Calculated properties

1. AgCd₂AlS₄ (Pmn2₁), +1% biaxial strain in the (001) plane: GLLB-SC calculated minimum direct band gap 3.036 eV
2. In₄Ga₂P₅As (Pm), +2% biaxial strain in the (100) plane, other dimensions held: DFT (PBE) (remark: doubtful: the gap is so narrow that the bands may be crossed or inverted) calculated minimum direct band gap 0.142 eV